r2SCAN ΔSCF on r2SCAN+rVV10 geometries predicts that an O atom (in C6H18N3O3Sn; bonded to O and C; accepting an H bond from O) of the adsorbed product of the step O-Sn(NMe2)3* + O3 → O-Sn(NMe2)2(NMeCH2-OOOH)* (earlier: Sn(NMe2)4 binds at O-H and loses NMe2 as HNMe2) on α-cristobalite SiO₂(101) surface with 4.9 single silanol groups per nm² (coverage 0.61 per nm²) (remark: its lab check passed, but had no case like this; the product may have lower forms) has an initial-state O 1s chemical shift referenced to the substrate signal of 2.05 eV.
RPBE//rev-vdW-DF2 gives RuO₃(OH)/Ru(0001) (remark: the same calculation in rev-vdW-DF2 missed its lab check; some starts fell apart, so it may be short-lived) a formation energy with Ru(s), H₂O(g) and H₂(g) as reference states of 2.67 eV.
RPBE//rev-vdW-DF2 predicts that the reaction O2* → 2 O* on Rh(111) precovered with 4.0 Cl per nm² (1.01 nm² cell) (remark: any barrier to entering the layer is left out) has a transition-state energy relative to the gas-phase reactant of -0.47 eV.
CCSD(T)//PBE0-D3(BJ) predicts that the gas-phase reaction Ga(OEt)3 + NH3 → Ga(NH2)(OEt)2 + EtOH (remark: not checked against measurements) has a reaction enthalpy at 298 K of 19.4 kJ mol⁻¹.
ωB97X-D3(BJ) predicts that gaseous TeHI⁺ (doublet, cation of: hydridoiodotellurium) has a stockholder (Hirshfeld) charge on Te of 0.61 e, a stockholder (Hirshfeld) charge on H of 0.08 e, a stockholder (Hirshfeld) charge on I of 0.32 e, a spin population (Hirshfeld) of the tellurium atom of 0.71, a spin population (Hirshfeld) of the hydrogen atom of 0.01 and a spin population (Hirshfeld) of the iodine atom of 0.28.
r2SCAN predicts that an O atom (bonded to 1 In and 2 Ga; 3.55 Å from the defect) at interstitial H (charge -1; as H on metal; nearest metals Ga at 1.7 Å, In at 2.3 Å, Ga at 2.5 Å, In at 2.8 Å and In at 3.1 Å) in amorphous indium gallium oxide with an atomic In:Ga ratio of 1:5 (remark: such values missed their lab check; a learned potential made the glass; usually not the lowest form at this charge) has a C_Q(¹⁷O) of 5.12 MHz and an electric field gradient asymmetry parameter of 0.25.
B2GP-PLYP-D3(BJ)//ωB97X-D3(BJ) predicts that NH₂⁻ formation from gaseous V(NH₂)₂ by electron-induced ion-pair dissociation, leaving V(NH₂)⁺ (remark: not checked against measurements) has a thermochemical threshold at 0 K of 9.59 eV.
harmonic transition-state theory on optB88-vdW//rev-vdW-DF2 predicts that the elementary step IrCl₃* + B* → IrCl₂* + BCl* on Ir(111) (remark: the same calculation in rev-vdW-DF2 missed its lab check on barriers; a bond is so stretched that an adsorbate may be little more than its pieces) has a base-10 logarithm of the per-site reverse rate constant in s⁻¹ at 300 °C and unit coverages of -1.9.
r2SCAN+rVV10 predicts that an N atom (bonded to 2 C and Zr; one of 2 alike) of intact adsorbed Zr(NMe2)4 on p(2×1)-O/Mo(110) (0.5 ML, threefold hollow) (coverage 0.89 per nm²) (remark: partly dissociated, with a bond stretched by over 18%) has a bond length d(N-C) of 1.45 Å, a bond length d(N-Zr) of 2.07 Å and a z coordinate relative to the highest non-hydrogen atom of the slab without adsorbate of 3.0 Å.
r2SCAN+rVV10 predicts that a C atom (in C4H9S; bonded to 2 H, C and S) of reacted BuSH (split into C4H9S (on Ru) and H (on Ru)) on bare RuAl(110) (coverage 1.00 per nm²) (remark: other products may be lower) has a smallest bonded C–H distance of 1.09 Å, a maximum bond distance r_max(C–H) of 1.10 Å, a r(C-C) of 1.53 Å, a bond length d(C-S) of 1.86 Å and a z coordinate relative to the highest non-hydrogen atom of the slab without adsorbate of 2.9 Å.
HSE06-D3(BJ)//r2SCAN+rVV10 predicts that HfCl4 adsorbed on a full inhibitor layer of pyrrole (bound by pyrrole + OH* → C4H4N* + H2O; 3.3 per nm²), less one molecule per cell, on amorphous HfO2 with 6.7 OH per nm² (1.19 nm² cell) (remark: not checked against measurements; includes a rearrangement of the surface; one patch of a glass that a learned potential made) has an adsorption energy of the intact molecule, negative when bound of -2.49 eV.
HSE06 gives N on O's site next to a vacancy of Al in alpha-Al2O3 [R-3c] (charge -1, spin 1/2, about C1 symmetry, nucleus: O with 4 Al at 1.84 to 1.94 Å, 2.42 Å from the atom with the most spin) a ¹⁷O principal hyperfine coupling constant (smallest in magnitude) of -6.61 MHz, an oxygen-17 hyperfine interaction tensor eigenvalue with the middle absolute value of -6.80 MHz, a principal component of A(¹⁷O) with the largest absolute value of -21.0 MHz and an A_iso^core(¹⁷O) of 3.33 MHz.
PBEsol (partly with r2SCAN force constants) + T-matrix and Boltzmann transport predicts that Li replacing In in zincblende InP [F4̄3m, #216] (charge -2, no free-carrier scattering, 1e20 defects/cm³) (remark: the same calculation in r2SCAN missed its lab check on dopants that give free carriers; the defect's scattering is probably a little low; the change in the bonds probably reaches beyond the atoms calculated) has an average phonon-defect scattering rate at 0.5 THz due to force-constant changes only of 0.11 ns⁻¹, an average phonon-defect scattering rate at 1 THz due to force-constant changes only of 3.4 ns⁻¹, an average phonon-defect scattering rate at 1.5 THz due to force-constant changes only of 58 ns⁻¹, an average phonon-defect scattering rate at 2 THz due to force-constant changes only of 46 ns⁻¹ and an average phonon-defect scattering rate at 3 THz due to force-constant changes only of 24 ns⁻¹.
RPBE//rev-vdW-DF2 predicts that surface decomposition of SiH₂Cl* to SiHCl* + H* on the Si termination of Mo₅Si₃(110) has a barrier height from the adsorbed reactant to the transition state of 0.77 eV.
HSE06 + transition-state theory with r2SCAN prefactors gives an O vacancy in amorphous In-Ga-Zn oxide (In:Ga:Zn = 1:3:6) (154-atom sample no. 5) (remark: a learned potential made the glass; not checked against measurements) a trap-limited defect diffusivity at 100 °C as log10(D in cm²/s), E_F at the CBM, trapping in charge state 0 of -23.7, a trap-limited defect diffusivity at 200 °C as log10(D in cm²/s), E_F at the CBM, trapping in charge state 0 of -18.9, a trap-limited defect diffusivity at 300 °C as log10(D in cm²/s), E_F at the CBM, trapping in charge state 0 of -15.8 and a trap-limited defect diffusivity at 400 °C as log10(D in cm²/s), E_F at the CBM, trapping in charge state 0 of -13.7.
ωB97M-V//ωB97X-D3(BJ) gives gaseous SnMe(vinyl) (name: methyl(vinyl)tin) a weight of Sn-centered 5p orbitals in the vertical-ionization hole orbital of 44 %, a weight of Sn-centered 5s orbitals in the vertical-ionization hole orbital of 22 %, a weight of C-centered 2p orbitals in the vertical-ionization hole orbital of 22 %, a weight of H-centered 1s orbitals in the vertical-ionization hole orbital of 6 % and a root-mean-square radius of the orbital emptied on vertical ionisation of 1.9 Å.
r2SCAN predicts that a Zn atom (bonded to 4 O; 2.63 Å from the defect) at interstitial H (charge +1; as a hydroxyl; nearest metals Zn at 2.3 Å, Zn at 2.4 Å, Zn at 2.4 Å, Zn at 2.6 Å and Zn at 2.6 Å) in amorphous indium zinc oxide with an atomic In:Zn ratio of 1:3 (remark: not checked against measurements; a learned potential made the glass; without the cell's charged background, about 0.2 eV higher per unit of positive charge; with the core hole its sign may differ) has an initial-state contribution to the Zn 1s binding energy shift from the average over Zn atoms in the defect-free film of -0.10 eV and an initial-state zinc 1s core-electron binding energy minus that of the same atom without the defect of 0.05 eV.
harmonic transition-state theory on RPBE//rev-vdW-DF2 gives the reaction HI* → H* + I* on Si-terminated MnP-type RhSi(011) (axes b < a < c) (remark: the saddle is mainly another motion than the bond's breaking) a log10(k_1/s⁻¹), forward step, T = 200 °C of 13.0, a log10(k_1/s⁻¹), forward step, T = 300 °C of 13.0, a log10(k_1/s⁻¹), forward step, T = 400 °C of 13.0, a base-10 logarithm of the per-site reverse rate constant in s⁻¹ at 300 °C and unit coverages of 3.7 and a reactive sticking coefficient at 300 °C (log10) of -2.7.
r2SCAN predicts that an In atom (bonded to 6 O; to 5 O without the defect; 3.00 Å from the defect) at interstitial H (charge -1; as a hydroxyl; nearest metals In at 2.5 Å, In at 2.5 Å, In at 2.8 Å, Zn at 2.8 Å and In at 3.0 Å) in amorphous phase of InGaZnO₄ (270 K/ps quench) (remark: not checked against measurements; a learned potential made the glass; metals trap two of the electrons, and in HSE06 such forms are almost never as stable as charge +1; without the cell's charged background, about 0.2 eV higher per unit of positive charge; with the core hole its sign may differ) has an initial-state contribution to the In 1s binding energy shift from the average over In atoms in the defect-free film of -0.52 eV and an initial-state indium 1s core-electron binding energy minus that of the same atom without the defect of -0.11 eV.
B2GP-PLYP-D3(BJ)//ωB97X-D3(BJ) gives gaseous AlH(AsH3) (name: (arsine)hydridoaluminium) (remark: not checked against measurements) a vertical detachment energy of the isomerized anion of 1.36 eV.
r2SCAN on HSE06 geometries predicts that O replacing C in 4H-SiC (4H polytype, charge +1, spin 1/2, on the hexagonal site of C, about Cs symmetry) has a total net spin on carbon atoms of 0.19 electrons, a total net spin on oxygen atoms of 0.11 electrons and a total net spin on silicon atoms of 0.70 electrons.
one-shot HSE06 on r2SCAN+rVV10 orbitals and geometries gives an unsupported (101) nanosheet comprising 8 cationic layers of orthorhombic Pbcn-ZrO₂ (indexed on a 5.0 × 5.6 × 5.2 Å cell, with 3 H2O taken up on each face per 41 Å² cell) (remark: the same calculation in r2SCAN+rVV10 missed its lab check; the Pbcn crystal isn't quite a minimum) a specific surface energy (mean of both faces, relative to the crystal and free H2O at 0 K) of -0.02 J m⁻².
optB88-vdW//rev-vdW-DF2 predicts that cyclo[C(CHC)CHCHCHCH]* → CHCHC(CHC)CHCH* on Ni(111) (remark: not checked against measurements) has a Δ_rE for separately adsorbed species of 0.79 eV.
r2SCAN with HSE06 band edges predicts that Cl replacing As in zincblende AlAs [F4̄3m, #216] (in the growth that favours it most, with chemical potentials relative to the elements of -2.37 eV for Cl and -1.25 eV for As) (remark: not checked against measurements) has a formation energy (charge +2, Fermi level at VBM) of -0.03 eV, a formation energy (charge +1, Fermi level at VBM) of 1.55 eV, a formation energy (charge 0, Fermi level at VBM) of 2.96 eV, a formation energy (charge -1, Fermi level at VBM) of 5.43 eV, a formation energy (charge -2, Fermi level at VBM) of 7.58 eV and a defect formation energy at mid-gap of 2.06 eV.